LiBe2AlS4 [Pc, #7] was studied in DFT (r2SCAN), where its net spin moment equals 0.0 μB/atom.

NaBa2CaHf3TaO12 [P1] was studied in DFT (r2SCAN), where its net spin moment equals 0.0 μB/atom.

Hf3Al7Si2 [I-4m2, #119] was studied in DFT (r2SCAN), where its net spin moment equals 0.0 μB/atom.

Within DFT (r2SCAN), SiC [R-3] is found to have a net spin moment of 0.0 μB/atom.

Within r²SCAN+U, ZrWO4 [I41/amd, #141] is found to have a net spin moment of 0.3 μB/atom.

Within DFT (r2SCAN), Dy2O3 (dysprosium sesquioxide) [Ia-3, #206] (remark: 4f moments left out) is found to have a net spin moment of 0.0 μB/atom.

Ba2TaW3N9 [P63/m, #176] was studied in DFT (r2SCAN), where its net spin moment equals 0.0 μB/atom.

Zr6NbN8 [Fm-3m, #225] was studied in DFT (r2SCAN), where its net spin moment equals 0.0 μB/atom.